Calculated properties

Calculations on monoclinic Ge4Y3Zn2 [#12] with r²SCAN yield a lightness (L*) of 77, an a* (CIELAB colour) of 0.00, a b* of 1 and a CIELAB chroma C* of 1. Calculations on tetragonal NbTi3 [#139] with r²SCAN yield a lightness (L*) of 79, an a* (CIELAB colour) of 1, a b* of 3 and a CIELAB chroma C* of 3. With r²SCAN, we obtain for Ti3CoPt2 [P4/mmm] a lightness (L*) of 77, an a* (CIELAB colour) of 4, a b* of 5 and a CIELAB chroma C* of 6. With r²SCAN, we obtain for hexagonal CaGa6Y2 [#191] a lightness (L*) of 74, an a* (CIELAB colour) of 5, a b* of 9 and a CIELAB chroma C* of 11. With r²SCAN, we obtain for YScCu2Sn2 [P3m1] a lightness (L*) of 78, an a* (CIELAB colour) of 0.00, a b* of 7 and a CIELAB chroma C* of 7. With r²SCAN, we obtain for LaIrGe [I41md] a lightness (L*) of 77, an a* (CIELAB colour) of 0.00, a b* of 4 and a CIELAB chroma C* of 4. Calculations on tetragonal ordered Ti2Ga2.5Al0.5 [#83] with r²SCAN yield a lightness (L*) of 76, an a* (CIELAB colour) of 1, a b* of 1 and a CIELAB chroma C* of 2. Calculations on orthorhombic Ag3La2Zn [#25] with r²SCAN yield a lightness (L*) of 84, an a* (CIELAB colour) of 4, a b* of 9 and a CIELAB chroma C* of 10. Calculations on tetragonal Au12CuZn3 [#123] with r²SCAN yield a lightness (L*) of 81, an a* (CIELAB colour) of 22, a b* of 9 and a CIELAB chroma C* of 24. Calculations on orthorhombic CN2Ti4 [#63] with r²SCAN yield a lightness (L*) of 78, an a* (CIELAB colour) of 0.00, a b* of 7 and a CIELAB chroma C* of 7. With r²SCAN, we obtain for tetragonal Hf4N4Zr [#87] a lightness (L*) of 83, an a* (CIELAB colour) of -3, a b* of 6 and a CIELAB chroma C* of 7. Calculations on monoclinic Ag3Cu4 [#12] with r²SCAN yield a lightness (L*) of 88, an a* (CIELAB colour) of 3, a b* of 10 and a CIELAB chroma C* of 10. Calculations on monoclinic La4RhSSe2 [#10] with r2SCAN+rVV10 yield a lightness (L*) of 59, an a* (CIELAB colour) of 8, a b* of -9 and a CIELAB chroma C* of 12. Calculations on EuAgP [P63/mmc] with r²SCAN yield a lightness (L*) of 70, an a* (CIELAB colour) of -3, a b* of -7 and a CIELAB chroma C* of 8. Calculations on orthorhombic Co2InLa5 [#71] with r²SCAN yield a lightness (L*) of 81, an a* (CIELAB colour) of 0.00, a b* of 1 and a CIELAB chroma C* of 1. With r²SCAN, we obtain for tetragonal AuBaGe2Pd [#129] a lightness (L*) of 81, an a* (CIELAB colour) of -3, a b* of 13 and a CIELAB chroma C* of 13.